[DFT (r2SCAN)] MgCu2-type LuAl2: reflectance at a wavelength of 450 nm = 64 %, reflectance at a wavelength of 550 nm = 67 %, reflectance at a wavelength of 633 nm = 64 %, reflectance at a wavelength of 650 nm = 63 %
[DFT (r2SCAN)] Hf4Pd (space group I4/mmm): reflectance at a wavelength of 450 nm = 44 %, reflectance at a wavelength of 550 nm = 59 %, reflectance at a wavelength of 633 nm = 56 %, reflectance at a wavelength of 650 nm = 57 %
[DFT (r2SCAN)] Ag2AuZn8 (space group C2/m): reflectance at a wavelength of 450 nm = 76 %, reflectance at a wavelength of 550 nm = 74 %, reflectance at a wavelength of 633 nm = 73 %, reflectance at a wavelength of 650 nm = 73 %
[DFT (r2SCAN)] LaYAl3 (space group Cmcm): reflectance at a wavelength of 450 nm = 49 %, reflectance at a wavelength of 550 nm = 46 %, reflectance at a wavelength of 633 nm = 46 %, reflectance at a wavelength of 650 nm = 47 %
[DFT (r2SCAN)] Sc3Mg2Pd (space group Cmmm): reflectance at a wavelength of 450 nm = 48 %, reflectance at a wavelength of 550 nm = 55 %, reflectance at a wavelength of 633 nm = 57 %, reflectance at a wavelength of 650 nm = 57 %
[DFT (r2SCAN)] Y5Ga2Bi (space group I4/mcm): reflectance at a wavelength of 450 nm = 35 %, reflectance at a wavelength of 550 nm = 44 %, reflectance at a wavelength of 633 nm = 49 %, reflectance at a wavelength of 650 nm = 50 %
[DFT (r2SCAN)] LiMg4PdAu2 (space group R-3m): reflectance at a wavelength of 450 nm = 62 %, reflectance at a wavelength of 550 nm = 57 %, reflectance at a wavelength of 633 nm = 79 %, reflectance at a wavelength of 650 nm = 81 %
[DFT (r2SCAN)] Ca2PdAg (space group P21/m): reflectance at a wavelength of 450 nm = 49 %, reflectance at a wavelength of 550 nm = 62 %, reflectance at a wavelength of 633 nm = 66 %, reflectance at a wavelength of 650 nm = 67 %
[DFT (r2SCAN)] La2Cu15Zn2 (space group R-3m): reflectance at a wavelength of 450 nm = 55 %, reflectance at a wavelength of 550 nm = 62 %, reflectance at a wavelength of 633 nm = 70 %, reflectance at a wavelength of 650 nm = 73 %
[r2SCAN+rVV10] Ba2PtGa (space group R3m): reflectance at a wavelength of 450 nm = 42 %, reflectance at a wavelength of 550 nm = 53 %, reflectance at a wavelength of 633 nm = 55 %, reflectance at a wavelength of 650 nm = 56 %
[DFT (r2SCAN)] Ta2RhAu (space group Pmmm): reflectance at a wavelength of 450 nm = 51 %, reflectance at a wavelength of 550 nm = 59 %, reflectance at a wavelength of 633 nm = 60 %, reflectance at a wavelength of 650 nm = 61 %
[DFT (r2SCAN)] Mg3Pt5 (space group Cmmm): reflectance at a wavelength of 450 nm = 60 %, reflectance at a wavelength of 550 nm = 58 %, reflectance at a wavelength of 633 nm = 60 %, reflectance at a wavelength of 650 nm = 60 %
[DFT (r2SCAN)] Zr2Pt2Ge (space group P4/mbm): reflectance at a wavelength of 450 nm = 55 %, reflectance at a wavelength of 550 nm = 58 %, reflectance at a wavelength of 633 nm = 58 %, reflectance at a wavelength of 650 nm = 58 %
[r2SCAN+rVV10] ZrAt2Br (space group Cmcm): reflectance at a wavelength of 450 nm = 28 %, reflectance at a wavelength of 550 nm = 20 %, reflectance at a wavelength of 633 nm = 16 %, reflectance at a wavelength of 650 nm = 16 %
[DFT (r2SCAN)] Ag3Zn7Al (space group P3m1): reflectance at a wavelength of 450 nm = 81 %, reflectance at a wavelength of 550 nm = 79 %, reflectance at a wavelength of 633 nm = 79 %, reflectance at a wavelength of 650 nm = 79 %
[DFT (r2SCAN)] LaSn2Ge (space group P4/mmm): reflectance at a wavelength of 450 nm = 67 %, reflectance at a wavelength of 550 nm = 68 %, reflectance at a wavelength of 633 nm = 70 %, reflectance at a wavelength of 650 nm = 71 %
[DFT (r2SCAN)] Pt6Al2B (space group Fm-3m): reflectance at a wavelength of 450 nm = 58 %, reflectance at a wavelength of 550 nm = 65 %, reflectance at a wavelength of 633 nm = 61 %, reflectance at a wavelength of 650 nm = 60 %
[DFT (r2SCAN)] VNi2Al5 (space group I4/mmm): reflectance at a wavelength of 450 nm = 49 %, reflectance at a wavelength of 550 nm = 52 %, reflectance at a wavelength of 633 nm = 56 %, reflectance at a wavelength of 650 nm = 55 %
[DFT (r2SCAN)] La2Pd3AgSi4 (space group P-4m2): reflectance at a wavelength of 450 nm = 45 %, reflectance at a wavelength of 550 nm = 46 %, reflectance at a wavelength of 633 nm = 51 %, reflectance at a wavelength of 650 nm = 52 %
[DFT (r2SCAN)] ZrPdSb (space group Pnma): reflectance at a wavelength of 450 nm = 47 %, reflectance at a wavelength of 550 nm = 47 %, reflectance at a wavelength of 633 nm = 47 %, reflectance at a wavelength of 650 nm = 47 %
[DFT (r2SCAN)] Sr2Ag5Al5 (space group Amm2): reflectance at a wavelength of 450 nm = 58 %, reflectance at a wavelength of 550 nm = 61 %, reflectance at a wavelength of 633 nm = 59 %, reflectance at a wavelength of 650 nm = 59 %
[DFT (r2SCAN)] MgZn6Ga6 (space group P6/mmm): reflectance at a wavelength of 450 nm = 87 %, reflectance at a wavelength of 550 nm = 86 %, reflectance at a wavelength of 633 nm = 86 %, reflectance at a wavelength of 650 nm = 86 %
[DFT (r2SCAN)] CaZrIr4 (space group F-43m): reflectance at a wavelength of 450 nm = 72 %, reflectance at a wavelength of 550 nm = 69 %, reflectance at a wavelength of 633 nm = 68 %, reflectance at a wavelength of 650 nm = 67 %
[DFT (r2SCAN)] SrPdAl2 (space group Cmcm): reflectance at a wavelength of 450 nm = 42 %, reflectance at a wavelength of 550 nm = 43 %, reflectance at a wavelength of 633 nm = 57 %, reflectance at a wavelength of 650 nm = 59 %